Compound; Symmetry; Case; Method; Remark; Calculated band gap [eV]
intermetallic IrPtNi3Al5; P4mm, No. 99; biaxially strained by +1.2% in the (001) plane; BLYP; -; 0.0
intermetallic TiFe2Al; P4/mmm, No. 123; (100) in-plane biaxial strain of -2.25%, no out-of-plane cell relaxation; PBEsol; -; 0.0
ordered CdSn0.5Ge0.5As2; Aem2, No. 39; -; HSE06; -; 0.0
AlMgNO; Pmc21, No. 26; -; HSE06; -; 4.2
C4H10F4SnS2; P21/c, No. 14; -; HSE06+D3; -; 5.6
intermetallic IrPt4Al5; P4/mmm, No. 123; keeping the IrCo4Al5 lattice; r²SCAN; -; 0.0
chromium thallium fluoride (CrTlF6); R-3, No. 148; -; PBEsol; -; 0.0
Cd6SiO8; Fm-3m, No. 225; pressure: 2 GPa; r²SCAN; -; 0.5
CuC2N3; Pnma; -1% biaxial strain in the (001) plane; HSE06; doubtful: it relaxed to a cell whose proportions differ from the given one's by over 8%; 4.7
YBi3Mo4N12; C2; -; B3PW91; -; 2.2
MoSn2Se2Te4; P3m1, No. 156; -; HISS; -; 0.0
COTe; R3m; -; HSE06+D3; -; 4.0
lithium yttrium ruthenium oxide (LiY2RuO6); P21/c, No. 14; -; HSE06; -; 2.3
Co4Sb4SeS3; R3; on the lattice of Ir4Sb4SeS3; HSE06; -; 1.3
AlSH; P1, No. 1; -; r2SCAN+D3(BJ); -; 2.3
molybdenum iron gallium nitride (Mo2FeGaN); P4/mmm, No. 123; keeping the Cr2FeGaN lattice; HSE06; -; 0.0
ordered Sn0.75Ge0.25Se; R3m, No. 160; -; r²SCAN; -; 0.0
palladium nickel antimonide (Pd5Ni2Sb); I4/mmm, No. 139; -; HSE06; -; 0.0
CaNb2O6; P4/mmm; -; MN15; -; 4.6
ordered InGaS0.5Te2.5; Cm, No. 8; -; HSE06; -; 0.6
SrBiFeTiO6; R3; -; LDA+U; not the ground state; 1.7
cadmium zirconium nitride (CdZr3N); Cmcm, No. 63; -; HSE06; -; 0.0
Cu3PTe4; P-43m; -; r²SCAN; -; 0.0
CdAg2GeSe3Te; Cm, No. 8; +0.5% strain applied along the [100] axis; HSE06; -; 0.7